Computed values

Within PET-OMAD-S (machine-learned potential), monoclinic Pt₄Si₃Ge (space group Pm, monoclinic) is found to have a formation energy from the elements of -0.7 eV per atom.

Within PET-OMat-S (machine-learned potential), NbCrN2 (space group P-6m2) is found to have a formation energy from the elements of -0.7 eV per atom.

Ag2GaAlS4 (space group I-4) was studied in WC, where its formation energy from the elements equals -0.7 eV per atom.

Within r2SCAN+rVV10, orthorhombic TaCoCu (space group Imma, orthorhombic) (remark: doubtful: it includes the strain energy of another functional's geometry) is found to have a formation energy from the elements of 0.0 eV per atom.

wurtzite aluminum arsenide was studied in SCAN, where its formation energy from the elements equals -0.6 eV per atom. In the lab, AlAs (F-43m) shows a formation enthalpy of -28 kcal/mol, or -0.607 eV/atom.

orthorhombic Nb₂Mo₂Ge₃Si₅ (space group Amm2, orthorhombic) was studied in PBEsol, where its formation energy from the elements equals -0.5 eV per atom.

Hg2B2O5 (space group P-1) was studied in PBE, where its formation energy from the elements equals -1.5 eV per atom.

monoclinic PtPdGeSi (space group Pm, monoclinic) was studied in PBEsol, where its formation energy from the elements equals -0.6 eV per atom.

Within WC, orthorhombic Pt₃Zn₃Bi₂ (space group Pmm2, orthorhombic) (remark: doubtful: it includes the strain energy of another functional's geometry) is found to have a formation energy from the elements of -0.1 eV per atom.

Within PBE, Au2AgSb (space group P-6m2) is found to have a formation energy from the elements of 0.1 eV per atom.

Within PET-OMAD-S (machine-learned potential), rhombohedral PbHgSSe (space group R3m, rhombohedral) is found to have a formation energy from the elements of -0.2 eV per atom.

Within optB88-vdW, trigonal Sb₄NI (space group P3m1, trigonal) is found to have a formation energy from the elements of 0.3 eV per atom.

Within PBE, tetragonal BaPbHf₂O₆ (space group P4/mmm, tetragonal) is found to have a formation energy from the elements of -3.0 eV per atom.

trigonal CuB₂I₈ (space group P-3m1, trigonal) was studied in PBE+D3(BJ), where its formation energy from the elements equals -0.1 eV per atom.

Nb3Ti2Si3 (space group P63/mcm) was studied in LDA (remark: doubtful: it includes the strain energy of another functional's geometry), where its formation energy from the elements equals -0.7 eV per atom.

Within PBEsol, Ruddlesden-Popper Ba₂ZrO₄ (space group I4/mmm, tetragonal) (remark: doubtful: it includes the strain energy of another functional's geometry) is found to have a formation energy from the elements of -3.2 eV per atom.